Calculations on B1 ZnO with derived from r2SCAN, and from the RPA on the lowest face (on RPBE's orbitals, with r2SCAN's relaxation) yield a Griffith toughness by the RPA of 0.576 MPa √m.
Calculations on Mo3N2 [R-3m] with derived from r2SCAN, and from the RPA on the lowest face (on RPBE's orbitals, with r2SCAN's relaxation) yield a Griffith toughness by the RPA of 1.536 MPa √m.
With derived from r2SCAN, and from the RPA on the lowest face (on RPBE's orbitals, with r2SCAN's relaxation), we obtain for delafossite CuScO2 [R-3m] a Griffith toughness by the RPA of 0.501 MPa √m.
With derived from r2SCAN+rVV10, and from the RPA on the lowest face (on RPBE's orbitals, with r2SCAN+rVV10's relaxation), we obtain for Na4OBr2 [I4/mmm, #139] a Griffith toughness by the RPA of 0.132 MPa √m.
Calculations on Ba2ZrSe2S2 [I4/mmm, #139] with derived from r2SCAN+rVV10, and from the RPA on the lowest face (on RPBE's orbitals, with r2SCAN+rVV10's relaxation) yield a Griffith toughness by the RPA of 0.253 MPa √m.
With derived from r2SCAN, and from the RPA on the lowest face (on RPBE's orbitals, with r2SCAN's relaxation), we obtain for chalcopyrite BeSiAs2 a Griffith toughness by the RPA of 0.6 MPa √m.
Calculations on Ga2AlN3 [Imm2, #44] with derived from r2SCAN, and from the RPA on the lowest face (on RPBE's orbitals, with r2SCAN's relaxation) yield a Griffith toughness by the RPA of 1.124 MPa √m.
With derived from r2SCAN, and from the RPA on the lowest face (on RPBE's orbitals, with r2SCAN's relaxation), we obtain for zinc-blende MgS a Griffith toughness by the RPA of 0.286 MPa √m.